First-principles data

Task: estimate the GGA-PBEsol result for ordered In₀.₇₅Ga₀.₂₅N (P4̄3m, no. 215) (remark: doubtful: it includes the strain energy of another functional's geometry).
Answer: formation energy -0.1 eV atom⁻¹

Task: estimate the WC result for SnTi₂HfS₈ (C2/m, no. 12) (remark: doubtful: it includes the strain energy of another functional's geometry).
Answer: formation energy -1.1 eV atom⁻¹

Task: estimate the DFT-LDA result for AgCoGe₂ (Pmn2₁, no. 31) (remark: doubtful: it includes the strain energy of another functional's geometry).
Answer: formation energy 0.0 eV atom⁻¹

Q: What does GGA-PBE give for TaAlO₄ (P4̄m2, no. 115) (remark: doubtful: it includes the strain energy of another functional's geometry)?
A: The formation energy is -2.7 eV atom⁻¹.

Q: What does GGA-PBE give for SbNb₂BiO₁₀ (Pm, no. 6)?
A: The formation energy is -1.8 eV atom⁻¹.

Task: estimate the PBE+D3(BJ) result for AlCu (Pm-3m) (remark: doubtful: it includes the strain energy of another functional's geometry).
Answer: formation energy -0.1 eV atom⁻¹
Experimentally, AlCu (C2/m) has a formation enthalpy of -9.8 kcal/mol (298 K).

Q: What does MACE-MPA-0 (machine-learned potential) give for CrBeN₂ (P6₃/mmc, no. 194)?
A: The formation energy is -0.5 eV atom⁻¹.

Q: What does r²SCAN give for TaScO₄ (Cmmm, no. 65)?
A: The formation energy is -3.4 eV atom⁻¹.